Computed values

| crystal | space group | system | method | result |
|---|---|---|---|---|
| Lu2Sc2NH4 | P-3m1 | wavelength: 720, thickness: 10 | PBE, for the best-conducting or the mean polarisation | Epl of the lowest plasmon mode (best-conducting or average polarization) 9.97 eV |
| Na2SnAs2 | I-42d | - | r2SCAN+rVV10 | average volume per atom 26.5 Å³ per atom |
| Li2ZnAl | F-43m | - | r2SCAN | average volume per atom 14.7 Å³ per atom |
| Zr2BrCl | R3m | temperature: 900, doping: 20 | scattering in proportion to the density of states in r2SCAN with spin-orbit coupling | thermopower at 900 K for electron doping of 10²⁰ cm⁻³ in the DOS scattering model 76 μV/K; Seebeck coefficient α at 900 K for 10²⁰ cm⁻³ hole doping with relaxation time τ ∝ 1/DOS 70 μV/K |